Within RPBE//rev-vdW-DF2, MoOF* → MoO* + F* on Mo(321) is found to have an activation barrier from the adsorbed reactant of 0.45 eV.
the reaction AlH(hfac)* → AlH* + hfac* on Al-terminated θ-CuAl2(001) (hfac: hexafluoroacetylacetonate) was studied in RPBE//rev-vdW-DF2 (remark: the barrier may be too low, as DFT didn't follow the whole path; DFT didn't follow the whole path), where its activation barrier from the adsorbed reactant equals 1.17 eV.